Calculated properties

compound  symmetry  functional  density ρ [g cm⁻³]  energy of cohesion [eV per atom]  DOS at E_F [per eV per atom]
NbZnAl2  I4/mmm  r²SCAN  5.58  4.07  0.426